According to r2SCAN+rVV10, a Rh-for-Al substitution in zinc-blende AlSb (remark: this charge state isn't settled) has a closest rhodium–antimony distance, charge state 0 of 2.55 Å, a Rh dopant offset from the lattice site at q = 0 of 0.26 Å, a closest rhodium–antimony distance, charge state -1 of 2.56 Å, a Rh dopant offset from the lattice site at q = -1 of 0.18 Å, a closest rhodium–antimony distance, charge state -2 of 2.55 Å and a Rh dopant offset from the lattice site at q = -2 of 0.21 Å.